{"compound": "diamond cubic silicon", "system": "interstitial Hf, charge 0, spin 1, about C3v symmetry, nucleus: Si with 4 Si at 2.32 to 2.49 Å and 1 Hf at 2.47 Å, 2.47 Å from the atom with the most spin", "method": "DD-PBE0 on HSE06 geometries", "remark": "the ground state is unsure; sensitive to the k-mesh", "N↑ − N↓ in the atom's Voronoi cell [electrons]": 0.039}